HSE06 ΔSCF on r2SCAN+rVV10 geometries gives a surface Al atom (bonded to 3 O, and to O of the adsorbate; 0.4 Å above the adsorbate-free surface's top heavy atom) beside reacted CF3COOH (split into C2F3O2 (on Al) and H (on O)) on bare α-Al2O3(0001) (coverage 0.73 per nm²) (remark: its lab check passed, but had no case like this; other products may be lower) an Al 2p3/2 core-level shift with respect to the substrate line of -0.13 eV. PBEsol ΔSCF on r2SCAN+rVV10 geometries gives a surface Al atom (bonded to 8 Ni and 5 Al, and to N of the adsorbate; 2.0 Å below the adsorbate-free surface's top heavy atom) beside reacted NF3 (split into N (on Al and Ni) and 3 × F (on Al)) on clean (110) surface of NiAl (coverage 1.08 per nm²) (remark: its lab check passed, but had no case like this; other products may be lower) an Al 2p3/2 core-level shift with respect to the substrate line of 0.32 eV.